* monoclinic ZrO2 in P21/c, no. 14, O site, CN = 4: DFT-PBEsol nearest-neighbor O–Zr distance 2.15 angstrom, spring constant for stretching between oxygen and the closest zirconium atom 3.6 eV/Å², d(O–Zr) for the 2nd closest Zr atom 2.17 angstrom, radial O–Zr force constant k_r (2nd closest neighbouring Zr atom) 3.3 eV/Å², interatomic distance r(O–Zr) to the 3rd closest Zr atom 2.23 angstrom, k_stretch(O–Zr) for the 3rd nearest Zr 1.7 eV/Å²